Simulation summary

DFT-HSE06 gives an Al-vacancy defect near the interface of pseudomorphically strained Al0.25Ga0.75N on GaN(0001) (interface 2: N-polar GaN(000-1) in contact with Al0.25Ga0.75N, site 3.5 Å into Al0.25Ga0.75N with 4 N neighbours) (remark: one site in one model; this method missed its lab check) a position of the vertical 0 → -1 level above the top of the valence band of GaN of 1.96 eV, a reorganisation energy released in charge state -1 after vertical charge transition from 0 of 0.59 eV, a position of the vertical -1 → 0 level above the top of the valence band of GaN of 0.86 eV, a reorganisation energy released in charge state 0 after vertical charge transition from -1 of 0.52 eV and a mass-weighted atomic displacement on charge capture or emission, ΔQ (0/-1) of 2.1 amu^½ Å. r2SCAN on r2SCAN+rVV10 geometries predicts that an N atom (in C4H12N2Sb; bonded to 2 C and Sb; one of 2 alike) of the adsorbed product of the step Si-H* + Sb(NMe2)3 → Si-Sb(NMe2)2* + HNMe2 on hydrogen-passivated Si(100)-2×1 surface with a single H on every dimer atom (adsorbate coverage of 0.85 per nm²) (remark: the product may have lower forms; less sure, as electrons probably drifted into a level that the hole pulls down) has a Bader charge on N in the core-hole state, including the charge of the hole of -1.19 e and a gain in QTAIM electron population of the adsorbate due to the core hole (exaggerates the charge transfer) of 0.30. r2SCAN+rVV10 on rev-vdW-DF2 geometries predicts that an ordered monolayer of the carboxylic acid C5H10O2 (R-COOH → RCOO* + ½ H2, R = butyl) on unmodified iridium (111) (2-molecule cell, 4.49 molecules/nm²) (remark: not checked against measurements; a thicker slab probably binds a little more strongly) has an energy of reaction per attached molecule starting from the unfunctionalised substrate and the gas (negative if downhill) of -1.22 eV. DFT-HSE06 predicts that the Sn_Hf–H_i complex in monoclinic hafnium oxide [P21/c] (M_tot = 0 μ_B at q = +1, M_tot = 1 μ_B at q = 0) (remark: one charge is never the lowest (negative U); the host also self-traps holes; such energies were too low in their lab check) has a vertical luminescence energy for valence-band hole capture, initial defect charge 0 of 3.10 eV and a vertical photoionisation energy for hole release from charge state +1 of 5.59 eV.